{"formula": "KRb5Ag2Br4", "sg": "C2/m", "xc": "GGA-PBEsol", "θD from the mean sound velocity [K]": 125.6}
{"formula": "Hf4Ru5Ga", "sg": "P4/mmm, no. 123", "xc": "r²SCAN", "ΔEf [eV per atom]": -0.79}